First-principles data

HgSSeZn (P63mc) by Stillinger-Weber (force field) => G_Hill 28.28 GPa, aggregate Young's modulus Y (VRH) 74.86 GPa, elastic stiffness coefficient c11 109.7 GPa, elastic stiffness coefficient c12 52.48 GPa, elastic stiffness coefficient c13 48.59 GPa, elastic stiffness coefficient c33 117.2 GPa
HfPbS3 (R3c) by LDA => electron effective mass m* 0.38 m0
HgS3Sn2 (I4/mmm) by LDA => bulk modulus 70 GPa
CsRbCu2SbP (P-3m1) by GGA-PBEsol => bulk modulus 38 GPa
SrPt2P2 (I4/mmm) by GGA-PBEsol => ΔEf -0.8 eV per atom
ClPSe (P21/m) by HSEsol => strong-absorption onset (α = 10 μm⁻¹) 2.220 eV, optical reflectivity at a wavelength of 589 nm 35.46 %, n at 589 nm 3.904, imaginary part of the refractive index at 589 nm 0.383, n at 193 nm 1.083, imaginary part of the refractive index at 193 nm 2.205
Ga2Pt4ScTa (P-6m2), at p = 6 GPa by HSE12s+SOC => mean atomic volume 16 A^3/atom
O4PbSr3 (Pm-3m) by r²SCAN => ΔEf -2.5 eV per atom
AlBiSe (Pnma) by PBEsol+D3 => calculated Eg (direct) 0.830 eV
SrNiGa3 (I4mm) by GGA-PBEsol => DOS within ~0.2 eV of EF 0.504 states/eV per atom
MgMnSe2 (P-4m2), biaxial ε∥ = +2%, (001) plane by HSE12 => hole effective mass mh* harmonically averaged over directions 0.473 m0, maximum local spin moment 4.531 μB
LuBiO4 (I41/amd) by DD-PBE0 => calculated band gap Eg 2.4 eV